First-principles data

crystal	symmetry	functional	remark	effective mass of electrons [m₀]
HgPb2S2Se	#164	HSE06 hybrid DFT	-	0.21
sodium lithium zinc telluride (NaLiZnTe2)	#156	MVS	-	0.20
Al3GaP3N	#25	HSE06 hybrid DFT	-	0.24
ZnAlSbTe	R3m	DFT (PBEsol)	-	0.11
ilmenite-type calcium metaplumbate	-	HSE06 hybrid DFT	-	0.38
In4AlP4As	Imm2	BEEF-vdW	-	0.07
PtHfSrBaO6	#8	WC	doubtful	0.47
ordered Ge0.2Si0.8C	#44	DFT-LDA	doubtful	0.30
lithium scandium nickel silicide (LiScNiSi)	#216	rev-vdW-DF2	-	0.91
AuLuOS	#67	TASK	-	1.68
Pb2Cd2S3Se	R-3m	DFT (PBEsol)	-	0.20
cesium copper cadmium selenide (CsCuCdSe2)	#67	r2SCAN meta-GGA	-	0.29
ordered Cs0.2Rb0.8I	#71	TASK	-	0.39
Cd2Hg2SSe3	P3m1	HISS+SOC	-	0.08
strontium selenogallate (SrGa2Se4)	#97	DFT-LDA	-	0.33
SnK2TeO6	#146	TASK	-	0.67
Al2GaNP2	#8	MGGAC	-	0.39
Li4OBrI	I4mm	DFT-LDA	-	0.81
Sc2SSeTe	#11	vdW-DF2	-	0.98
BaSrGe	F-43m	MS-PBEl	-	1.02
ScGeNO2	#74	HSE06 hybrid DFT	-	0.89
GaB3N3P	#160	GFN1-xTB (tight binding)	-	1.07
magnesium lutetium oxide (MgLu2O4)	#74	DFT (PBEsol)	-	0.36
AlGa3Se8	P1	r2SCAN+D3(BJ)	-	0.34
ordered ZnS0.5Se0.25Te0.25	#156	r2SCAN meta-GGA	-	0.16
Mg2AsN3	#36	DFT-LDA	-	0.28
SnGe8Si3	#25	HSEsol	-	0.27
ordered Ba0.5Sr1.5MgSb2	#8	DFT (PBEsol)	-	0.31
ordered Sn0.5Ge1.5SiN4	#166	r2SCAN meta-GGA	-	0.33
Cs2CdGeS4	I-4	DFT (PBEsol)	-	0.41
SbPSSe2	#8	MS1	-	0.19
rubidium cesium iridium oxide (Rb2CsIrO6)	#225	MS0	-	1.37